Computed values

At the MS-PBEl level, TiRu3 [Pm-3m, No. 221] shows a volume of 14 Å³/atom. According to GGA-PBEsol, ordered Sr1.5Ca0.5Zn [P4/mmm, No. 123] has a phonon-limited resistivity at 300 K of 39 μΩ cm. At the GGA-PBEsol level, KLi2CuO2 [I4/mmm, No. 139] (remark: without LO-TO splitting) shows a highest zone-center phonon frequency of 635 cm-1. According to r²SCAN, Mo3As [Pm-3n] (on the lattice of Nb3As) has a mean distance to the nearest neighbour of 2.638 Å and a mean distance from the Mo site to its 14 nearest neighbours of 2.978 Å. At the PBEsol+DMFT level, WNbS2Se2 [R3m, No. 160] shows a computed band gap of 0.0 eV. At the r²SCAN level, Pd3Si2 [R-3m, No. 166] (-2.4% biaxial strain in the (0001) plane) shows a volume of 14 Å³/atom. At the HSE level, Ti5Pt3 [Cmmm] shows a computed band gap of 0.0 eV. At the r²SCAN level, chalcopyrite copper gallium ditelluride (+1.5% uniaxial strain along [001]) shows a volume of 27 Å³/atom.